First-principles data

(101) face of α-cristobalite (SiO2) bearing 4.9 single silanols (≡Si–OH) per square nanometre, reaction O-Si(SiCl3)Cl2* + N2H4 → O-Si(SiCl3)Cl(NHNH2)* + HCl (co-reactant's ligand exchange; following O-H* + Si2Cl6 → O-Si(SiCl3)Cl2* + HCl; the grafted Si is bonded to one O of the surface; SiCl3 = trichlorosilyl), 1.63 nm² surface cell
functional: RPBE//r²SCAN+rVV10
remark: r2SCAN+rVV10 missed its lab check on barriers; the saddle covers only part of the step
activation barrier (from the adsorbed state): 0.73 eV
transition-state energy (relative to the separated reactants): 0.43 eV
overall barrier (largest rise from any state to a later one, desorption included): 0.73 eV